MgRh2Ni(100) in I-4m2, No. 119, 5.6 Å slab
functional: r2SCAN+rVV10
remark: doubtful
density of states within about 0.2 eV of the Fermi level: 1.286 states/eV per atom

MgTiO3 in P-1, No. 2, neutral V(O) (next to 2 Mg and 2 Ti), supercell size: 30 atoms, reference: pure elements
functional: MACE-MPA-0 (machine-learned potential)
defect formation energy: 6.09 eV